| Formula | Case | Method | Result |
|---|---|---|---|
| gaseous GeH2F2 | name: difluorogermane | ωB97M-V//ωB97X-D3(BJ) | Ge 4p contribution to the orbital occupied by the extra electron at the optimized anion geometry 53 %; F 2p contribution to the orbital occupied by the extra electron at the optimized anion geometry 20 %; Ge 4s contribution to the orbital occupied by the extra electron at the optimized anion geometry 19 %; H 1s contribution to the orbital occupied by the extra electron at the optimized anion geometry 5 %; root-mean-square orbital radius r<sub>rms</sub> of the excess electron (relaxed anion) 1.7 angstrom |
| gaseous GeMe2(iPr) | name: isopropyldimethylgermanium | ωB97M-V//ωB97X-D3(BJ) | Ge 4p contribution to the orbital occupied by the extra electron at the optimized anion geometry 56 %; Ge 4s contribution to the orbital occupied by the extra electron at the optimized anion geometry 18 %; C 2p contribution to the orbital occupied by the extra electron at the optimized anion geometry 12 %; H 1s contribution to the orbital occupied by the extra electron at the optimized anion geometry 8 %; root-mean-square orbital radius r<sub>rms</sub> of the excess electron (relaxed anion) 2.0 angstrom |
| gaseous GeH2(SiH3) | name: dihydrido(silyl)germanium | ωB97M-V//ωB97X-D3(BJ) | Ge 4p contribution to the orbital occupied by the extra electron at the optimized anion geometry 64 %; Ge 4s contribution to the orbital occupied by the extra electron at the optimized anion geometry 18 %; H 1s contribution to the orbital occupied by the extra electron at the optimized anion geometry 9 %; Si 3p contribution to the orbital occupied by the extra electron at the optimized anion geometry 7 %; root-mean-square orbital radius r<sub>rms</sub> of the excess electron (relaxed anion) 1.9 angstrom |
| gaseous GeF(OH) | name: fluoro(hydroxo)germanium | ωB97M-V//ωB97X-D3(BJ) | Ge 4p contribution to the orbital occupied by the extra electron at the optimized anion geometry 85 %; O 2p contribution to the orbital occupied by the extra electron at the optimized anion geometry 7 %; fraction of the relaxed anion's excess-electron orbital outside the occupied free-atom shells 4 %; root-mean-square orbital radius r<sub>rms</sub> of the excess electron (relaxed anion) 2.2 angstrom |